First-principles data

Calculations on Fe2Si8As3P5 (space group P1) with r2SCAN meta-GGA yield an E_form of -0.19 eV per atom.

Calculations on Co2Lu2Y2Mg3 (space group P2/m) with PET-OMat-S (machine-learned potential) yield an E_form of -0.17 eV per atom.

With DFT (PBEsol), we obtain for Rh4NiFeS8 (space group F-43m) an E_form of -0.55 eV per atom.

Calculations on GaCa5 (space group P4/mmm) with MACE-MPA-0 (machine-learned potential) yield an E_form of -0.16 eV per atom.

With DFT (PBEsol), we obtain for NdLa3Te4Cl4 (space group I4mm) an E_form of -1.98 eV per atom.

With DFT (PBEsol), we obtain for CdHg3S3Se (space group Amm2) an E_form of -0.28 eV per atom.

With r2SCAN-L, we obtain for La2PAs (space group P4/mmm) (remark: doubtful: it includes the strain energy of another functional's geometry) an E_form of -1.77 eV per atom.

With DFT (PBEsol), we obtain for HgAu4Hf (space group C2/m) an E_form of -0.31 eV per atom.

With BEEF-vdW, we obtain for BiAcK2Te4 (space group P2/m) an E_form of -1.07 eV per atom.

With DFT (PBEsol), we obtain for CsHgBrCl2 (space group P21/m) an E_form of -1.20 eV per atom.

With rev-vdW-DF2, we obtain for Ta4SeS7 (space group Pm) an E_form of -1.15 eV per atom.

With HSE06 hybrid DFT, we obtain for Hf2Co2Zn (space group Immm) (remark: doubtful: it includes the strain energy of another functional's geometry) an E_form of -0.08 eV per atom.

Calculations on monoclinic Cu2SiS3 with DFT (PBEsol) yield an E_form of -0.50 eV per atom.

Calculations on Sn3Ge5Se8 (space group Cm) with PET-OMat-S (machine-learned potential) (remark: doubtful: it includes the strain energy of another functional's geometry) yield an E_form of -0.30 eV per atom.

Calculations on CuAg3Bi2O6 (space group Pc) with HSE06 hybrid DFT yield an E_form of -0.53 eV per atom.

Calculations on Hf2STe3 (space group P-3m1) with MACE-MPA-0+D3(BJ) (machine-learned potential) yield an E_form of -1.01 eV per atom.

With rMS-RPBEl, we obtain for GaZn2Ag (space group R3m) an E_form of -0.01 eV per atom.

With MS1, we obtain for PtSnZrSeS5 (space group Cm) (remark: doubtful: it includes the strain energy of another functional's geometry) an E_form of -0.76 eV per atom.

Calculations on RaI4 (space group P-1) with SCAN+rVV10 (remark: doubtful: it includes the strain energy of another functional's geometry) yield an E_form of -1.49 eV per atom.

With HSE06 hybrid DFT, we obtain for NiGa2Al (space group Cmcm) (remark: doubtful: it includes the strain energy of another functional's geometry) an E_form of -0.32 eV per atom.

Calculations on AgCu2Ti3S8 (space group R-3m) with PET-MAD-S 1.6 (machine-learned potential) yield an E_form of -1.08 eV per atom.

With SOGGA, we obtain for Sr2ZnSb2 (space group Cmc21) an E_form of -0.78 eV per atom.

Calculations on Ru3WTi4 (space group P4/mmm) with SG4 (remark: doubtful: it includes the strain energy of another functional's geometry) yield an E_form of -0.54 eV per atom.

With SevenNet-0 (machine-learned potential), we obtain for Sr2SO5 (space group C2) an E_form of -1.66 eV per atom.

Calculations on Cd5SeS2Te2 (space group Cm) with DFT (PBEsol) yield an E_form of -0.49 eV per atom.

Calculations on SrPb3O4 (space group Pm-3m) with RPA@r2SCAN yield an E_form of -1.54 eV per atom.

Calculations on Rh2Cr (space group I41/amd) with vdW-DF (remark: doubtful: it includes the strain energy of another functional's geometry) yield an E_form of -0.01 eV per atom.

Calculations on Zn2Ag3CuSi2S8 (space group C2) with HSE06 hybrid DFT yield an E_form of -0.64 eV per atom.

With PET-OMat-S (machine-learned potential), we obtain for MoTi3C4 (space group C2/m) an E_form of -0.71 eV per atom.

With SevenNet-l3i5 (machine-learned potential), we obtain for Pd3Co2 (space group R-3m) an E_form of 0.02 eV per atom.

Calculations on PbSrBaS4 (space group P21/m) with DFT (PBEsol) yield an E_form of -1.24 eV per atom.

Calculations on Rh2V3 (space group I4/mmm) with DFT (PBEsol) yield an E_form of -0.26 eV per atom.